First-principles data

We ran r²SCAN on Ag3(PF6)Br2 (space group C2/m) and found that its hole mass (at 4° from the normal to the ab plane) is 0.73 m_e, its hole mass (along b) is 0.98 m_e and its hole mass (at 4° from a) is 2.5 m_e. When In1 Ni3 (space group I4/mmm) is calculated with r²SCAN, the interband ε2 (0.5 eV) is 88, the interband ε2 (0.75 eV) is 60, the interband ε2 (1 eV) is 57, the interband ε2 (1.25 eV) is 39, the interband ε2 (1.5 eV) is 27 and the interband ε2 (2 eV) is 15.